First-principles data

* ordered Si$_{0.375}$Ge$_{0.625}$O$_{2}$ (P1), at 3 GPa: r2SCAN (remark: doubtful) hole conductivity effective mass (directional harmonic mean) 3.948 m_0
* LaO$_{4}$Rb$_{2}$Y (P2/m), fixed K$_{2}$LaYO$_{4}$ cell: HSE06 computed min. direct gap 4.543 eV, median energy of optical transitions 11.35 eV
* AgIn (P4mm), started as P4mm: PBEsol+D3(BJ) (remark: doubtful) DOS within ~0.2 eV of E$_{F}$ 0.386 states/eV per atom
* H$_{16}$O$_{4}$P$_{2}$Sn$_{6}$ (P$\bar{1}$), (100) plane strained biaxially by +0.75%: r2SCAN computed min. direct gap 3.023 eV
* TaNO (C2/m), -1.6% biaxial strain in the (100) plane: PBEsol (remark: doubtful) CBM effective mass 0.63 m_0
* Sc3HfCd4 (P4/mmm): optPBE-vdW DOS within ~0.2 eV of E$_{F}$ 1.095 states/eV per atom
* Au$_{7}$Zr (Fm$\bar{3}$m): OFR2 DOS within ~0.2 eV of E$_{F}$ 0.776 states/eV per atom
* ScCuAlSn (Pmmm): HSE06 min. optical phonon freq. at Γ (imag. as negative) 55.27 1/cm
* As$_{3}$WY (P2$_{1}$/m): r2SCAN formation energy -0.29 eV/atom
* MnO$_{6}$WZn$_{2}$ (P1), moments aligned ↑↑↓: PBEsol largest atomic spin magnetic moment 4.240 Bohr magnetons, energy relative to the ferromagnetically initialized state -23.96 meV per Mn atom
* Ir2Cu2Al3 (I4mm): HSE06 formation energy -0.64 eV/atom
* AsCaMn (P4/nmm), at 4.5 GPa: r2SCAN (remark: doubtful) Hill-averaged shear modulus G$_{H}$ 52.46 GPa, Young's modulus (Voigt–Reuss–Hill average) 128.7 GPa, elastic tensor component C$_{11}$ 148.8 GPa, elastic tensor component C$_{12}$ 53.74 GPa, elastic tensor component C$_{13}$ 41.71 GPa, elastic tensor component C$_{33}$ 137.0 GPa